Calculations on monoclinic LiH2SeI (#4) with r2SCAN+D4 yield an incompressibility of 8 GPa. Calculations on antifluorite Li2Se (#225) with r2SCAN+rVV10 yield an incompressibility of 36 GPa. Calculations on cubic LiPd7 (#225) with r2SCAN yield an incompressibility of 161 GPa. With r2SCAN, we obtain for orthorhombic ZrFeAl (#74) an incompressibility of 119 GPa. With r2SCAN, we obtain for Cu54Au11 (P-6) an incompressibility of 156 GPa. Calculations on Er5NiS4 (I4/m) with r2SCAN yield an incompressibility of 90 GPa. Calculations on orthorhombic SrAu10Zn2 (#69) with r2SCAN yield an incompressibility of 106 GPa. Calculations on cubic LiPdGa2 (#225) with r2SCAN yield an incompressibility of 101 GPa. Calculations on LaMn2Si2 (I4/mmm) with PBEsol yield an incompressibility of 122 GPa. Calculations on monoclinic Pb4MnSn11Te16 (#8) with r2SCAN+rVV10 yield an incompressibility of 36 GPa. With r2SCAN+rVV10, we obtain for tetragonal Cu3PSe4 (#121) an incompressibility of 76 GPa. Calculations on Sr3Al2O6 (R-3m) with r2SCAN+rVV10 yield an incompressibility of 107 GPa. Calculations on orthorhombic Ba2Zn3 (#71) with r2SCAN+rVV10 yield an incompressibility of 28 GPa. With r2SCAN, we obtain for Lu3In (P63/mmc) an incompressibility of 58 GPa. With r2SCAN, we obtain for orthorhombic ScZr3C3O (#38) an incompressibility of 214 GPa. Calculations on monoclinic Ag8Hg3Ge4MoO16 (#5) with r2SCAN yield an incompressibility of 68 GPa. Calculations on Zr3PbC (Pm-3m) with r2SCAN+rVV10 yield an incompressibility of 138 GPa. With r2SCAN, we obtain for hexagonal Nd2ZnSi3 (#191) an incompressibility of 93 GPa. With r2SCAN, we obtain for tetragonal BaMn2Si2 (#139) an incompressibility of 62 GPa. Calculations on monoclinic HfTa5C6 (#12) with PBEsol yield an incompressibility of 329 GPa. Calculations on cubic CaNb2O6 (#225) with r2SCAN+rVV10 yield an incompressibility of 211 GPa. Calculations on hexagonal Zr6ZnTe2 (#189) with r2SCAN yield an incompressibility of 115 GPa. With r2SCAN, we obtain for rhombohedral Gd3Y3Fe23 (#160) an incompressibility of 112 GPa. With r2SCAN, we obtain for rhombohedral Mn3TeO6 (#148) an incompressibility of 133 GPa.